Formula	Space group	Theory	Remark	net magnetic moment μ [μB per atom]
paraelectric LN	-	r2SCAN meta-GGA	-	0.00
Sr4GeTe2	I-42d, #122	r2SCAN+rVV10	-	0.00
Zn6Cu12GeSi5Te12S12	C2, #5	r2SCANh	-	0.00
sodium beryllium nitride (NaBeN)	P6_3/mmc, #194	r2SCAN meta-GGA	-	0.00
potassium thorium arsenide (K2Th2As3)	R-3m, #166	rev-vdW-DF2	-	0.00
La32CTe23	I-4	r2SCAN+rVV10	-	0.00
gadolinium hafnium oxide (Gd2HfO5)	Cmcm, #63	r2SCAN meta-GGA	-	0.00
Pd4Pt4Ga intermetallic	I4/mmm, #139	r2SCAN meta-GGA	-	0.00
SrCaCrF7	Pnma	r2SCAN+U	the magnetic order is undecided	0.30
thallium indium telluride (TlInTe)	P-3m1, #164	r2SCAN+rVV10	-	0.00
HfPd2Pt6 intermetallic	P6_3/mcm, #193	r2SCAN meta-GGA	-	0.00
RuGe20Te2	P-3m1	r2SCAN+rVV10	-	0.00